Simulation summary

Compound & System & Method & Remark & Result \\
\hline
amorphous ternary oxide containing indium and zinc in a mole ratio of 2 to 1 & O atom (of a hydroxyl; neighbours In at 2.13 Å (which has 6 O), In at 2.22 Å (6 O); H at 0.991 Å; 0.99 Å from the defect) at interstitial H (charge -1; as a hydroxyl; nearest metals In at 2.6 Å, Zn at 2.7 Å, In at 2.7 Å, In at 2.7 Å and Zn at 2.8 Å) & DFT (r2SCAN) & not checked against measurements; a learned potential made the glass; it may ionize in a larger cell; metals trap two of the electrons, and in HSE06 such forms are almost never as stable as charge +1; without the cell's charged background, about 0.2 eV higher per unit of positive charge; with the core hole its sign may differ & ΔE$_B$(O 1s, initial state) with respect to the pristine-film O average 0.01 eV; O 1s binding energy shift in the initial-state approximation, relative to the same atom without the defect 0.24 eV \\
a-InGaZnO$_4$ obtained at a quenching rate of 270 K ps⁻¹ & O atom (bonded to 2 In, 1 Ga and 1 Zn; 3.71 Å from the defect) at interstitial H (charge +1; as a hydroxyl; nearest metals Zn at 2.6 Å, In at 2.6 Å, In at 2.7 Å, Ga at 3.4 Å and Ga at 3.4 Å) & DFT (r2SCAN) & not checked against measurements; a learned potential made the glass; without the cell's charged background, about 0.2 eV higher per unit of positive charge; with the core hole its sign may differ & ΔE$_B$(O 1s, initial state) with respect to the pristine-film O average 0.18 eV; O 1s binding energy shift in the initial-state approximation, relative to the same atom without the defect 0.11 eV \\
Ga$_2$O$_3$ in the amorphous state & O atom (bonded to 3 Ga; 2.55 Å from the defect) at an O vacancy holding one H (charge -1; as H on metal; the missing O was bonded to 3 Ga; nearest metals Ga at 1.5 Å, Ga at 1.7 Å, Ga at 2.2 Å, Ga at 2.9 Å and Ga at 3.4 Å) & DFT (r2SCAN) & not checked against measurements; a learned potential made the glass; metals trap two of the electrons, and in HSE06 such forms are almost never as stable as charge +1; includes a lasting rearrangement of the glass; without the cell's charged background, about 0.2 eV higher per unit of positive charge; with the core hole its sign may differ & ΔE$_B$(O 1s, initial state) with respect to the pristine-film O average -0.52 eV; O 1s binding energy shift in the initial-state approximation, relative to the same atom without the defect -0.31 eV \\
amorphous ternary oxide containing indium and gallium in a mole ratio of 1 to 5 & O atom (neighbours Ga at 1.86 Å (which has 4 O), Ga at 1.88 Å (5 O), Ga at 2.10 Å (5 O)), defect-free, melt-quenched sample 2 & DFT (r2SCAN) & not checked against measurements; a learned potential made the glass & ΔE$_B$(O 1s, initial state) with respect to the pristine-film O average -0.11 eV \\
amorphous In-Ga-Zn oxide (In:Ga:Zn = 3:1:2) & O atom (bonded to 3 In and 1 Ga; 3.94 Å from the defect) at an O vacancy (charge +2; the missing O was bonded to 3 In and 1 Zn; nearest metals Zn at 1.9 Å, In at 1.9 Å, In at 2.6 Å, In at 2.9 Å and In at 3.0 Å) & DFT (r2SCAN) & not checked against measurements; a learned potential made the glass; without the cell's charged background, about 0.2 eV higher per unit of positive charge; with the core hole its sign may differ & ΔE$_B$(O 1s, initial state) with respect to the pristine-film O average 0.55 eV; O 1s binding energy shift in the initial-state approximation, relative to the same atom without the defect 0.04 eV \\
amorphous In-Ga-Zn-O (In:Ga:Zn = 3:2:1) & O atom (bonded to 3 In and 1 Zn; 2.36 Å from the defect) at interstitial H (charge -1; as H on metal; nearest metals In at 1.9 Å, In at 1.9 Å, Zn at 2.7 Å, In at 3.2 Å and In at 3.3 Å) & DFT (r2SCAN) & not checked against measurements; a learned potential made the glass; usually not the lowest form at this charge; without the cell's charged background, about 0.2 eV higher per unit of positive charge; with the core hole its sign may differ & ΔE$_B$(O 1s, initial state) with respect to the pristine-film O average 0.31 eV; O 1s binding energy shift in the initial-state approximation, relative to the same atom without the defect -0.42 eV \\
amorphous In-Ga-Zn-O (In:Ga:Zn = 1:1:4) & O atom (bonded to 1 In and 3 Zn; 3.10 Å from the defect) at an O vacancy holding two H (charge 0; as two H on metals; the missing O was bonded to 4 Zn; nearest metals Zn at 1.9 Å, Zn at 2.0 Å, Zn at 2.1 Å, Zn at 2.1 Å and Zn at 3.7 Å) & DFT (r2SCAN) & not checked against measurements; a learned potential made the glass; includes a lasting rearrangement of the glass; with the core hole its sign may differ & ΔE$_B$(O 1s, initial state) with respect to the pristine-film O average -0.22 eV; O 1s binding energy shift in the initial-state approximation, relative to the same atom without the defect -0.08 eV \\
amorphous In-Ga-Zn-O (In:Ga:Zn = 4:1:1) & O atom (bonded to 4 In; 3.00 Å from the defect) at interstitial H (charge -1; as a hydroxyl; nearest metals In at 2.5 Å, Zn at 2.6 Å, In at 2.7 Å, In at 2.7 Å and In at 3.0 Å) & DFT (r2SCAN) & not checked against measurements; a learned potential made the glass; it may ionize in a larger cell; metals trap two of the electrons, and in HSE06 such forms are almost never as stable as charge +1; without the cell's charged background, about 0.2 eV higher per unit of positive charge; with the core hole its sign may differ & ΔE$_B$(O 1s, initial state) with respect to the pristine-film O average 0.15 eV; O 1s binding energy shift in the initial-state approximation, relative to the same atom without the defect -0.04 eV \\